DFT results

formula  symmetry  case  method  remark  result
Li4Tl2ICl5  I-42m  -  MACE-MPA-0 (machine-learned potential)  -  shear modulus (Hill average) 5.31 GPa; Young's modulus (Hill average) 14.34 GPa; highest zone-centre vibration of the computed cell 402.4 cm⁻¹; energy of mixing from Li2TlI3 and Li2TlCl3 in the P-4m2 structure 24.21 meV/atom; Poisson's ratio (Hill average) 0.350; longitudinal speed of sound in a polycrystal 2.438 km/s
Pb5Se2Te3  I4/mmm  (100) surface, 4.5 Å film  DFT (PBEsol)  -  calculated smallest direct gap 1.256 eV
MoMnCo₂  P4/mmm  Mg_Mn defect, 1 out of 8  DFT (r2SCAN)  doubtful  density of states within about 0.4 eV of the Fermi level 0.715 states/eV per atom; spin polarisation near the Fermi level -1.64 %; net spin moment of the cell 6.271 μB; largest spin moment on one atom 3.368 μB
InAlSe3  Cc  -  DD-r2SCANH  -  calculated widest gap near the Fermi level 2.401 eV; calculated gap between filled and empty levels 2.401 eV
Y₂Sc₂Cu₄O₄Te₃Se  I4mm  -  DFT (r2SCAN)  -  density 6.284 g/cm³; mean distance to the nearest neighbour 2.356 Å; lattice constant a 5.473 Å; lattice constant c 18.49 Å; mean distance from Se to its 4 nearest neighbours 2.488 Å; mean distance from Te to its 4 nearest neighbours 2.653 Å
YAgS₂  Pnma  Yᵢ× defect, periodic cell with 32 atoms  hybrid DFT (HSE06)  -  calculated widest gap near the Fermi level 1.191 eV; calculated gap between filled and empty levels 0.000 eV
(0001) VMo₄ surface  R-3m  film thickness 13.4 Å  DFT (PBEsol)  -  work function 4.0 eV
(11-20) Ca₂SnTe₃ surface  P-3m1  film thickness 13.4 Å  optB86b-vdW  -  electron affinity 3.3 eV
La3Sb  Pm-3m  -  hybrid DFT (HSE06)  doubtful: it includes the strain energy of another functional's geometry  energy of formation -0.7 eV per atom
ordered In₀.₂Ga₀.₈P₀.₄As₀.₆  I-4m2  -  hybrid DFT (HSE06)  -  calculated smallest direct gap 1.433 eV
(110) Fe₅Pt₂PdNi₂ surface  Pmmm  film thickness 8.5 Å  hybrid DFT (HSE06)  -  calculated band gap 0.0 eV
(10-10) Y₃Pt₂AgIn₃ surface  P-62m  film thickness 13.3 Å  DFT (PBEsol)  -  work function 3.5 eV
(110) InSnBi surface  F-43m  film thickness 5.2 Å  DFT (PBEsol)  -  work function 4.3 eV
Ga8PAs6Sb  Pm  Sn substituting for As (site 6 of 6), 1 in 12  DFT (r2SCAN)  -  calculated widest gap near the Fermi level 0.262 eV; calculated gap between filled and empty levels 0.000 eV
RaCoO6At  P312  neutral Cu interstitial, 27-atom cell  DFT (r2SCAN)  doubtful  net spin moment of the cell 0.926 μB; largest spin moment on one atom 0.063 μB
Sc₄RuRh₂Sn  R-3m  -  HISS  -  density of states within about 0.4 eV of the Fermi level 0.322 states/eV per atom